Computed values

| formula | case | functional | remark | shortest Sb–As interatomic distance [Å] | bond-stretching force constant k between Sb and its nearest As neighbor [eV/Å²] | distance from Sb to each of its 2nd to 4th closest As neighbours [Å] | radial force constant kr between Sb and each of the 2nd to 4th closest neighbouring As atoms [eV/Å²] |
|---|---|---|---|---|---|---|---|
| cubic GaAs | Sb_Ga, neutral | r2SCAN | rough, as its electronic state depends on the k-points | 2.71 | 5.8 | 2.75 | 4.2 |